First-principles data

[PBEsol on rescaled r2SCAN geometries] NbP in I41md, free-standing [100] NW (diameter 1.21 nm), 24 atoms per repeat, as Nb12P12, 300 K, current along the wire (remark: not checked against measurements; functionals differ widely on its moments): conductivity relative to bulk at the same constant relaxation time = 2.53
[RPBE on rescaled r2SCAN geometries] Al3Sc in Pm-3m, self-supporting film (orientation (111), thickness 0.71 nm), 3 atomic layers, with 3.5 O atoms/nm² adsorbed in an ordered layer on the top face, 300 K, current along [1-21] (remark: not checked against measurements): conductivity relative to bulk at the same constant relaxation time = 0.338
[PBEsol on rescaled r2SCAN geometries] NiAl in Pm-3m, self-supporting film (orientation (111), thickness 1.07 nm), 13 atomic layers, both faces Al-terminated, with 7.1 N atoms/nm² adsorbed in an ordered layer on the top face, 300 K, current along [10-1] (remark: not checked against measurements): conductivity relative to bulk at the same constant relaxation time = 0.266, ballistic conductance normalised by that of the bare film for the same transport direction = 0.710